DFT results

Q: What does r2SCAN+U give for barium bismuth manganese oxide (Ba3Bi2MnO9) [P-3m1]?
A: The field gradient Vzz (Bi) is -2.60 ×10²¹ V/m², the field gradient's asymmetry (Bi) is 0.68, the quadrupole coupling size (Bi) is 26.5 MHz, the highest NQR line (Bi) is 4.26 MHz, the field gradient Vzz (Mn) is -1.33 ×10²¹ V/m² and the field gradient's asymmetry (Mn) is 0.31.

Task: estimate the r2SCAN+rVV10 result for CaMgPBr [R-3m].
Answer: field gradient Vzz (Ca) 0.30 ×10²¹ V/m², field gradient's asymmetry (Ca) 0.00, quadrupole coupling size (Ca) 0.293 MHz, highest NQR line (Ca) 0.063 MHz, field gradient Vzz (Mg) 0.34 ×10²¹ V/m² and field gradient's asymmetry (Mg) 0.00

Task: estimate the r²SCAN result for sodium manganese plutonium sulfide (Na2MnPuS4) [P2/m].
Answer: field gradient Vzz (Mn) 0.93 ×10²¹ V/m², field gradient's asymmetry (Mn) 0.11, quadrupole coupling size (Mn) 7.41 MHz and highest NQR line (Mn) 2.22 MHz

Task: estimate the r²SCAN result for the V-W-Cr compound V2WCr [Immm].
Answer: field gradient Vzz (Cr) 1.22 ×10²¹ V/m², field gradient's asymmetry (Cr) 0.84, quadrupole coupling size (Cr) 4.44 MHz and highest NQR line (Cr) 2.47 MHz

Task: estimate the r²SCAN result for Ti2V4C3P3 [C2/c].
Answer: field gradient Vzz (Ti) -1.38 ×10²¹ V/m², field gradient's asymmetry (Ti) 0.53, quadrupole coupling size (Ti) 8.23 MHz and highest NQR line (Ti) 1.71 MHz

Q: What does r2SCAN+rVV10 give for C6H12O2N2 [P-1]?
A: The field gradient Vzz (O) is -13.4 ×10²¹ V/m², the field gradient's asymmetry (O) is 0.51, the quadrupole coupling size (O) is 8.30 MHz, the highest NQR line (O) is 2.38 MHz, the field gradient Vzz (N) is -6.15 ×10²¹ V/m² and the field gradient's asymmetry (N) is 0.29.

Q: What does r²SCAN give for Mg2Fe3Sn [R-3m]?
A: The field gradient Vzz (Mg) is -0.52 ×10²¹ V/m², the field gradient's asymmetry (Mg) is 0.00, the quadrupole coupling size (Mg) is 2.48 MHz, the highest NQR line (Mg) is 0.744 MHz, the field gradient Vzz (Fe) is -8.23 ×10²¹ V/m² and the field gradient's asymmetry (Fe) is 0.19.

Q: What does r²SCAN give for the La-Pd-Cu-Ga compound LaPd2CuGa2 [Cmmm]?
A: The field gradient Vzz (La) is 5.30 ×10²¹ V/m², the field gradient's asymmetry (La) is 0.02, the quadrupole coupling size (La) is 26.4 MHz, the highest NQR line (La) is 5.66 MHz, the field gradient Vzz (Pd) is 3.72 ×10²¹ V/m² and the field gradient's asymmetry (Pd) is 0.91.

Task: estimate the r²SCAN result for AgMoO2(AsO4) [P2_12_12_1].
Answer: field gradient Vzz (Ag) -5.93 ×10²¹ V/m², field gradient's asymmetry (Ag) 0.40, field gradient Vzz (Mo) -7.48 ×10²¹ V/m², field gradient's asymmetry (Mo) 0.70, quadrupole coupling size (Mo) 3.98 MHz and highest NQR line (Mo) 1.11 MHz

Task: estimate the r²SCAN result for the Ca-Ag-Al compound Ca2Ag3Al [Fmmm].
Answer: field gradient Vzz (Al) 4.13 ×10²¹ V/m², field gradient's asymmetry (Al) 0.06, quadrupole coupling size (Al) 14.7 MHz and highest NQR line (Al) 4.39 MHz

Q: What does r²SCAN give for FrAl(SO4)2 [P-3]?
A: The field gradient Vzz (Fr) is 3.91 ×10²¹ V/m², the field gradient's asymmetry (Fr) is 0.00, the field gradient Vzz (Al) is 0.164 ×10²¹ V/m², the field gradient's asymmetry (Al) is 0.00, the quadrupole coupling size (Al) is 0.581 MHz and the highest NQR line (Al) is 0.174 MHz.

Task: estimate the r²SCAN result for ordered BaAu2In1.5Ga0.5 [P-4m2].
Answer: field gradient Vzz (Ba) 1.20 ×10²¹ V/m², field gradient's asymmetry (Ba) 0.11, quadrupole coupling size (Ba) 6.86 MHz, highest NQR line (Ba) 3.44 MHz, field gradient Vzz (Ga) -1.60 ×10²¹ V/m² and field gradient's asymmetry (Ga) 0.00